α-cristobalite SiO2(101) surface with 4.9 single silanol groups per nm², band of the umbrella of CH3 bonded to Si (3 modes per cell) at the reacting site before the step O-SiMe3* + ZnEt2 → O-ZnEt* + SiMe3Et (earlier: SiMe3(NMe2) binds at O-H and loses NMe2 as HNMe2), 1.6 nm² supercell by rev-vdW-DF2 (remark: not checked against measurements) => infrared intensity (per cell, field normal to the surface) 16 km/mol